Calculated properties

## amorphous Ta57La43 oxide
r²SCAN+rVV10 results
remark: a learned potential made the glass; this method failed its lab check; its conductivities tend to be low
AF thermal conductivity at 600 K: 0.768 W/(m K)

## non-crystalline Te-Sn-Ge (15 at.% Sn and 14 at.% Ge, balance Te)
r²SCAN+rVV10 results
remark: a learned potential made the glass; this method failed its lab check; its conductivities tend to be low
AF thermal conductivity at 600 K: 0.146 W/(m K)

## non-crystalline aluminum strontium oxide (Sr/(Al+Sr) = 0.28)
r²SCAN+rVV10 results
remark: a learned potential made the glass; this method failed its lab check; its conductivities tend to be low
AF thermal conductivity at 100 K: 0.435 W/(m K)
AF thermal conductivity at 150 K: 0.623 W/(m K)
AF thermal conductivity at 200 K: 0.759 W/(m K)
AF thermal conductivity at 250 K: 0.857 W/(m K)
AF thermal conductivity at 400 K: 1.02 W/(m K)
AF thermal conductivity at 500 K: 1.07 W/(m K)

## non-crystalline silicon aluminum zirconium oxide (Al/(Si+Al+Zr) = 0.3, Zr/(Si+Al+Zr) = 0.11)
r²SCAN+rVV10 results
remark: a learned potential made the glass; the cells have voids; this method failed its lab check; its conductivities tend to be low
AF thermal conductivity at 100 K: 0.404 W/(m K)
AF thermal conductivity at 150 K: 0.567 W/(m K)
AF thermal conductivity at 200 K: 0.682 W/(m K)
AF thermal conductivity at 250 K: 0.766 W/(m K)
AF thermal conductivity at 400 K: 0.917 W/(m K)
AF thermal conductivity at 500 K: 0.971 W/(m K)

## non-crystalline tantalum titanium tungsten oxide (Ti/(Ta+Ti+W) = 0.26, W/(Ta+Ti+W) = 0.26)
r²SCAN+rVV10 results
remark: a learned potential made the glass; this method failed its lab check; its conductivities tend to be low
AF thermal conductivity at 100 K: 0.344 W/(m K)
AF thermal conductivity at 150 K: 0.462 W/(m K)
AF thermal conductivity at 200 K: 0.546 W/(m K)
AF thermal conductivity at 250 K: 0.607 W/(m K)
AF thermal conductivity at 400 K: 0.713 W/(m K)
AF thermal conductivity at 500 K: 0.748 W/(m K)

## amorphous As50Sn15Sb5Te30
r²SCAN+rVV10 results
remark: a learned potential made the glass; this method failed its lab check; its conductivities tend to be low
AF thermal conductivity at 600 K: 0.166 W/(m K)

## non-crystalline Si-C-O (17 at.% C and 8 at.% O, balance Si, 2.451 g/cm3)
r²SCAN+rVV10 results
remark: a learned potential made the glass; this method failed its lab check; its conductivities tend to be low
AF thermal conductivity at 100 K: 0.407 W/(m K)
AF thermal conductivity at 150 K: 0.559 W/(m K)
AF thermal conductivity at 200 K: 0.650 W/(m K)
AF thermal conductivity at 250 K: 0.706 W/(m K)
AF thermal conductivity at 400 K: 0.781 W/(m K)
AF thermal conductivity at 500 K: 0.802 W/(m K)

## non-crystalline S-Sb (43 at.% Sb, balance S)
r²SCAN+rVV10 results
remark: a learned potential made the glass; this method failed its lab check; its conductivities tend to be low
AF thermal conductivity at 600 K: 0.212 W/(m K)

## non-crystalline In16.1O58.1Ga16.1Zn9.7
r²SCAN+rVV10 results
remark: a learned potential made the glass; this method failed its lab check; its conductivities tend to be low
AF thermal conductivity at 100 K: 0.447 W/(m K)
AF thermal conductivity at 150 K: 0.581 W/(m K)
AF thermal conductivity at 200 K: 0.671 W/(m K)
AF thermal conductivity at 250 K: 0.732 W/(m K)
AF thermal conductivity at 400 K: 0.827 W/(m K)
AF thermal conductivity at 500 K: 0.855 W/(m K)

## non-crystalline boron germanium silicon oxide (Ge/(B+Ge+Si) = 0.36, Si/(B+Ge+Si) = 0.2)
r²SCAN+rVV10 results
remark: a learned potential made the glass; this method failed its lab check; its conductivities tend to be low
AF thermal conductivity at 100 K: 0.306 W/(m K)
AF thermal conductivity at 150 K: 0.385 W/(m K)
AF thermal conductivity at 200 K: 0.435 W/(m K)
AF thermal conductivity at 250 K: 0.471 W/(m K)
AF thermal conductivity at 400 K: 0.540 W/(m K)
AF thermal conductivity at 500 K: 0.569 W/(m K)

## non-crystalline ITO (In:Sn = 58:42)
r²SCAN+rVV10 results
remark: a learned potential made the glass; this method failed its lab check; its conductivities tend to be low
AF thermal conductivity at 100 K: 0.436 W/(m K)
AF thermal conductivity at 150 K: 0.577 W/(m K)
AF thermal conductivity at 200 K: 0.676 W/(m K)
AF thermal conductivity at 250 K: 0.745 W/(m K)
AF thermal conductivity at 400 K: 0.851 W/(m K)
AF thermal conductivity at 500 K: 0.882 W/(m K)

## amorphous Ti88Pb12 oxide
r²SCAN+rVV10 results
remark: a learned potential made the glass; this method failed its lab check; its conductivities tend to be low
AF thermal conductivity at 100 K: 0.451 W/(m K)
AF thermal conductivity at 150 K: 0.667 W/(m K)
AF thermal conductivity at 200 K: 0.824 W/(m K)
AF thermal conductivity at 250 K: 0.937 W/(m K)
AF thermal conductivity at 400 K: 1.12 W/(m K)
AF thermal conductivity at 500 K: 1.18 W/(m K)